Computed values

| crystal | system | theory | remark | core-level N 1s binding energy (from the vacuum level of the adsorbate-free surface, calibrated to one measured line) [eV] |
|---|---|---|---|---|
| pristine (-111) facet of m-HfO2 | N atom (in C6H4N3; bonded to 2 N, and to Hf of the surface) of reacted benzotriazole (split into C6H4N3 (on Hf) and H (on O)), adsorbed at a surface density of 0.76 × 10¹⁴ per cm² | r2SCAN ΔSCF on r2SCAN+rVV10 geometries | its lab check passed, but had no case like this; other products may be lower | 405.23 |